Crystal  Symmetry  System  Theory  Result
MgLa2Zn4Si3  C222  Al substituting for Zn (site 1 of 3), 1 in 12  mTASK  density of states within about 0.4 eV of the Fermi level 0.305 states/eV per atom
ordered W0.5Mo4.5Ge3  C2, #5  niobium dopant on a molybdenum site (NbMo) (6-fold site), 1 out of 18  r²SCAN+rVV10+SOC  density of states within about 0.4 eV of the Fermi level 0.622 states/eV per atom
ZrSiP2  P1, #1  arsenic dopant on a phosphorus site (AsP) (next to 1 Si), 1 out of 14  HSE  density of states within about 0.4 eV of the Fermi level 0.051 states/eV per atom
Ni6BSi2  P31m, #157  neutral boron-on-silicon antisite (BSi), 27-atom supercell  HSE  density of states within about 0.4 eV of the Fermi level 0.316 states/eV per atom
MnPt7Ge2Bi2  I4/mmm, #139  neutral nitrogen at an interstitial site (N_i), 24-atom supercell  WC  density of states within about 0.4 eV of the Fermi level 0.480 states/eV per atom; spin polarisation near the Fermi level 13.85 %; net spin moment of the cell 8.052 μB; largest spin moment on one atom 3.798 μB
Pd6Y2B  P4/mmm, #123  neutral yttrium-site vacancy (VY), 36-atom supercell  HSE  density of states within about 0.4 eV of the Fermi level 0.238 states/eV per atom
Sn6Rh4La  I-42m, #121  indium dopant on a tin site (InSn) (site 1 of 2), 1 out of 18  GGA-PBEsol  density of states within about 0.4 eV of the Fermi level 0.426 states/eV per atom
GaRuMg2  P63/mmc, #194  cobalt dopant on a ruthenium site (CoRu), 1 out of 8  r²SCAN  density of states within about 0.4 eV of the Fermi level 0.537 states/eV per atom
Mg2Au  Pnma  neutral Mg interstitial, 24-atom cell  WC  density of states within about 0.4 eV of the Fermi level 0.301 states/eV per atom
delta-Ni2Al3  -  platinum dopant on an aluminum site (PtAl) (6-fold site), 1 out of 18  DFT-LDA  density of states within about 0.4 eV of the Fermi level 0.380 states/eV per atom
Ga3Ba2Si  Fmmm, #69  -  r²SCAN+D4+SOC  density of states within about 0.4 eV of the Fermi level 0.425 states/eV per atom
Sn3Y4  I-43d, #220  neutral tin-on-yttrium antisite (SnY), 28-atom supercell  GGA-PBEsol  density of states within about 0.4 eV of the Fermi level 0.518 states/eV per atom